Computed values

PET-OMat-S (machine-learned potential) gives Ag3LaGa2O6 (space group C2/m) (+1% uniaxial strain along [100]) an energy relative to the unstrained cell of 0.565 meV/atom and a uniaxial stress, positive in tension of 1.246 GPa.